Calculations on V_O near the interface of SiO2 and Si3N4, with SiO2 on top (layer: amorphous SiO2, distance from interface 2: 5.2 Å, bonded atoms: 2 Si) with HISS (remark: one site in one model; a metastable level in HSE06; the same calculation in HSE06 missed its lab check) yield an E(+1/0) − EV, with EV of amorphous Si3N4 of 0.24 eV.